## ZnNiPdSr in R3m, neutral antisite Pd on the Ni sublattice (Pd_{Ni}), 32-atom supercell, referenced to the pure elements
GGA-PBEsol results
defect formation enthalpy ΔHf: -0.78 eV

## BiCuCaBaO5 in P4mm, neutral antisite Ca on the Ba sublattice (Ca_{Ba}), 36-atom supercell, referenced to the pure elements
r²SCAN results
defect formation enthalpy ΔHf: 0.31 eV

## AlMoSr2O6 in Fm-3m, neutral Al monovacancy (V_{Al}), 40-atom supercell, referenced to the pure elements
DFT-LDA results
remark: doubtful: it includes the strain energy of another functional's geometry
defect formation enthalpy ΔHf: 5.71 eV

## In2ScN3 in Immm, neutral In monovacancy (V_{In}), 30-atom supercell, referenced to the pure elements
MS-B86bl results
remark: doubtful: it includes the strain energy of another functional's geometry
defect formation enthalpy ΔHf: 4.10 eV

## AgNiLa2 in P2_1/m, neutral antisite Ag on the La sublattice (Ag_{La}) (next to 3 Ag and 4 Ni), 32-atom supercell, referenced to the pure elements
GGA-PBEsol results
defect formation enthalpy ΔHf: 0.87 eV

## SnAg2Mg in P4/mmm, neutral antisite Sn on the Ag sublattice (Sn_{Ag}), 32-atom supercell, referenced to the pure elements
TM results
remark: doubtful: it includes the strain energy of another functional's geometry
defect formation enthalpy ΔHf: 0.34 eV

## GaFeV3Se8 in R3m, neutral antisite Fe on the vanadium sublattice (Fe_{V}), 26-atom supercell, referenced to the pure elements
r²SCAN+rVV10 results
remark: doubtful: it includes the strain energy of another functional's geometry
defect formation enthalpy ΔHf: 1.64 eV

## AlNiScO4 in Imma, neutral Al monovacancy (V_{Al}), 28-atom supercell, referenced to the pure elements
r²SCAN results
remark: not the ground state; doubtful
defect formation enthalpy ΔHf: 10.16 eV

## GaScY2N in P4/mmm, neutral Ga monovacancy (V_{Ga}), 30-atom supercell, referenced to the pure elements
SCAN+rVV10 results
remark: doubtful: it includes the strain energy of another functional's geometry
defect formation enthalpy ΔHf: 3.48 eV

## FeCoNiB3 in Cm, neutral Ni vacancy (site 1 of 2), 36-atom cell, from the pure elements
SevenNet-l3i5 (machine-learned potential) results
defect formation enthalpy ΔHf: 0.95 eV

## Ir3Mn in I4/mmm, neutral Ir monovacancy (V_{Ir}) (site 2 of 2), in the manganese-rich limit, using a cell of 32 atoms
PET-OMat-S (machine-learned potential) results
defect formation enthalpy ΔHf: 2.09 eV

## TiSiC2 in P-4m2, neutral Si vacancy, 32-atom cell, from the pure elements
MS-PBEl results
remark: doubtful: it includes the strain energy of another functional's geometry
defect formation enthalpy ΔHf: 7.18 eV

## Hf4C3S in R-3m, neutral O interstitial, 32-atom cell, from the pure elements
GGA-PBEsol results
defect formation enthalpy ΔHf: -0.50 eV

## Ru7Nb2Ta2Ti3 in Pm, neutral Ta monovacancy (V_{Ta}) (site 1 of 2), 28-atom supercell, referenced to the pure elements
GGA-PBEsol results
defect formation enthalpy ΔHf: 2.34 eV

## ZnCdMgO3 in C2/m, neutral antisite Zn on the Cd sublattice (Zn_{Cd}), 36-atom supercell, referenced to the pure elements
r²SCAN results
defect formation enthalpy ΔHf: -0.63 eV

## SnGaHf4N2 in P-6m2, neutral antisite Hf on the Ga sublattice (Hf_{Ga}), 32-atom supercell, referenced to the pure elements
r²SCAN results
remark: doubtful
defect formation enthalpy ΔHf: 1.48 eV

## Zn4YSr3 in P4/mmm, neutral Zn monovacancy (V_{Zn}) (5-fold site), 32-atom supercell, referenced to the pure elements
GGA-PBEsol results
defect formation enthalpy ΔHf: 1.10 eV

## HfNb11 in C2/m, neutral Nb vacancy (site 5 of 5), 36-atom cell, Nb-rich
r²SCAN results
defect formation enthalpy ΔHf: 2.79 eV

## Cu3Ba3Si2 in R-3m, neutral Si monovacancy (V_{Si}), 32-atom supercell, referenced to the pure elements
HSE results
remark: doubtful: it includes the strain energy of another functional's geometry
defect formation enthalpy ΔHf: 2.50 eV

## Ti4CrPd3 in P4/mmm, neutral Pd vacancy (13-fold site), 32-atom cell, from the pure elements
r²SCAN results
defect formation enthalpy ΔHf: 2.34 eV

## WNb2TaS8 in R3m, neutral S monovacancy (V_{S}) (site 6 of 8), 36-atom supercell, referenced to the pure elements
rVV10 results
defect formation enthalpy ΔHf: 2.47 eV

## Ru3NiAl4 in I4/mmm, neutral Ru-on-Ni antisite, 32-atom cell, from the pure elements
HSE results
remark: doubtful: it includes the strain energy of another functional's geometry
defect formation enthalpy ΔHf: 0.34 eV

## W3Ta2 in R-3m, neutral W monovacancy (V_{W}) (next to 4 Ta and 4 W), in the tantalum-rich limit, using a cell of 35 atoms
vdW-DF3-opt1 results
remark: doubtful: it includes the strain energy of another functional's geometry
defect formation enthalpy ΔHf: 4.12 eV

## RuSr2NaO6 in P2_1/c, neutral antisite Na on the Ru sublattice (Na_{Ru}), 40-atom supercell, referenced to the pure elements
HSE results
remark: doubtful: it includes the strain energy of another functional's geometry
defect formation enthalpy ΔHf: 8.90 eV